{"formula": "titanium disilicide (TiSi2)", "sg": "P3_212, trigonal", "case": "substitutional Sn impurity at the Ti site (SnTi), 1 in every 9 substituted", "xc": "r2SCAN", "a [angstrom]": 4.756, "c [angstrom]": 6.614, "average distance from the dopant site to its 10 nearest neighbors [angstrom]": 2.861, "relative change in volume per atom [%]": 2.962}
{"formula": "Zr2Pd9Al", "sg": "P4/mmm, tetragonal", "xc": "r2SCAN", "electronic density of states near the Fermi level (within about 0.4 eV) [states/eV per atom]": 0.300}
{"formula": "BaFeS2O8", "sg": "P-3, trigonal", "xc": "r2SCAN+rVV10", "maximum spin magnetic moment on a single atom [μB]": 3.592}
{"formula": "CsRbSr2Cl6", "sg": "Cmmm", "xc": "PBEsol+D3(BJ)", "average volume per atom [Å^3/atom]": 32}
{"formula": "Ca2Ag", "sg": "Pnma, orthorhombic", "case": "(1 1 0)-oriented surface, thickness t = 7.1 Å", "xc": "LDA", "electronic density of states near the Fermi level (within about 0.2 eV) [states/eV per atom]": 0.838}
{"formula": "Sr4HgSn2", "sg": "R-3m, rhombohedral", "case": "substitutional Bi impurity at the Sn site (BiSn), 1 in every 8 substituted", "xc": "HSE06", "remark": "doubtful", "total spin magnetic moment of the cell [μB]": 1}
{"formula": "Ni7Ag2", "sg": "P-31m, trigonal", "case": "neutral vacant Ni site (VNi) (next to 6 Ag and 6 Ni), Ni-rich environment, 27 atoms per supercell", "xc": "HSE06", "remark": "doubtful: it includes the strain energy of another functional's geometry", "E_f [eV]": 0.3}
{"formula": "Pd2Si", "sg": "Fm-3m", "case": "(311) surface, 11.9 Å film", "xc": "HSE06", "calculated band-gap energy [eV]": 0.0, "measured": "bulk Pd2Si (P-62m): band gap = 0 eV (a metal, no gap)"}
{"formula": "Sr6Sb3O2", "sg": "I4/mmm", "xc": "HSE06", "remark": "doubtful: it includes the strain energy of another functional's geometry", "formation energy [eV/atom]": -1.7}
{"formula": "FeCo6Ga3", "sg": "P2_1/m, monoclinic", "xc": "PBEsol", "average volume per atom [Å^3/atom]": 11}
{"formula": "RhPd", "sg": "P-3m1", "case": "(0001) surface, 8.9 Å film", "xc": "PBEsol", "work function [eV]": 5.2}
{"formula": "scandium(III) selenide (Sc2Se3)", "sg": "Fddd, orthorhombic", "case": "(0 0 1)-oriented surface, thickness t = 22.8 Å", "xc": "N12", "remark": "doubtful: it includes the strain energy of another functional's geometry", "surface energy γ [J/m^2]": 0.3}
{"formula": "YbNiAl", "sg": "P-62m, hexagonal", "case": "(10-10)-oriented surface, thickness t = 17.1 Å", "xc": "BEEF-vdW", "remark": "doubtful", "electronic density of states near the Fermi level (within about 0.2 eV) [states/eV per atom]": 0.553}
{"formula": "LaCu3Ga4", "sg": "P4/mmm, tetragonal", "case": "neutral Ga antisite on the Cu site (GaCu) (8-fold site), 32 atoms per supercell", "xc": "r2SCAN", "average nearest-neighbor outward relaxation at the defect site [angstrom]": 0.095, "maximum host-atom displacement [angstrom]": 0.095}
{"formula": "Ag3Cu2Al3", "sg": "P3m1", "case": "(11-20) surface, 7.1 Å film", "xc": "r2SCAN", "surface energy γ [J/m^2]": 1.0}
{"formula": "Co3CuAl3", "sg": "Cm, monoclinic", "xc": "HSE06", "calculated band-gap energy [eV]": 0.0}
{"formula": "HfPd5Cu2", "sg": "C2/m", "case": "neutral Pd vacancy (next to 4 Hf and 8 Pd), 32-atom cell", "xc": "r2SCAN", "electronic density of states near the Fermi level (within about 0.4 eV) [states/eV per atom]": 0.288}
{"formula": "CsOsNO3", "sg": "Pnma, orthorhombic", "case": "(0 1 0)-oriented surface, thickness t = 3.6 Å", "xc": "r2SCAN", "electron affinity χ [eV]": 3.5}
{"formula": "BaCuSi", "sg": "P4/nmm", "case": "neutral H interstitial, 24-atom cell", "xc": "HSE06", "electronic density of states near the Fermi level (within about 0.4 eV) [states/eV per atom]": 0.424}
{"formula": "antimony oxysulfide (Sb2OS2)", "sg": "C2/m, monoclinic", "xc": "r2SCAN", "formation energy [eV/atom]": -0.7}
{"formula": "AlInB6N6P2", "sg": "C2, monoclinic", "xc": "TM", "calculated band-gap energy [eV]": 2.0}
{"formula": "TaCoNiAl", "sg": "F-43m, cubic", "xc": "PBEsol", "electronic density of states near the Fermi level (within about 0.4 eV) [states/eV per atom]": 0.880}
{"formula": "CdHgZnS3", "sg": "P2_1, monoclinic", "case": "(1 0 0)-oriented surface, thickness t = 18.1 Å", "xc": "LDA", "ionisation energy [eV]": 5.9}
{"formula": "AuSb3Se3", "sg": "P2_1/m, monoclinic", "xc": "r2SCAN", "electronic density of states near the Fermi level (within about 0.4 eV) [states/eV per atom]": 0.323}
{"formula": "Ge3Si4C3", "sg": "Cm", "xc": "PBEsol", "electronic density of states near the Fermi level (within about 0.4 eV) [states/eV per atom]": 0.161}
{"formula": "ordered Cd0.6Zn0.4S", "case": "(100)-cut slab, roughly 8 Å in thickness, a {110} face of the cubic parent, outermost sulfur substituted with selenium", "xc": "sX-LDA", "ionisation energy [eV]": 6.5}
{"formula": "SrLaSi4", "sg": "I-4m2", "case": "Ta substituting for Sr, 1 in 9", "xc": "HSE06", "remark": "doubtful: it includes the strain energy of another functional's geometry", "substitution energy E_sub [eV]": 3.3}
{"formula": "tetragonal diiron boride", "sg": "I4/mcm, tetragonal", "case": "substitutional Sb impurity at the Fe site (SbFe), 1 in every 16 substituted", "xc": "r2SCAN", "a [angstrom]": 5.152, "c [angstrom]": 4.283, "average distance from the dopant site to its 15 nearest neighbors [angstrom]": 2.609, "relative change in volume per atom [%]": 3.597}
{"formula": "ordered Sn0.1875Ge0.8125", "sg": "Cm, monoclinic", "case": "substitutional Ga impurity at the Sn site (GaSn) (site 1 of 3), 1 in every 6 substituted", "xc": "r2SCAN", "substitution energy E_sub [eV]": -0.2}
{"formula": "TaNbWSi6", "sg": "Fmm2, orthorhombic", "case": "neutral Ta antisite on the Si site (TaSi) (next to 1 Nb, 5 Si, 1 Ta and 3 W), relative to the pure elements, supercell of 27 atoms", "xc": "PET-OMAD-S (machine-learned potential)", "E_f [eV]": 1.7}
{"formula": "LaRh2P2", "sg": "I4/mmm", "case": "(100) surface, 8.3 Å film", "xc": "BEEF-vdW", "work function [eV]": 4.2}
{"formula": "SrTaNO2", "sg": "Ima2, orthorhombic", "xc": "PBEsol", "formation energy [eV/atom]": -2.5}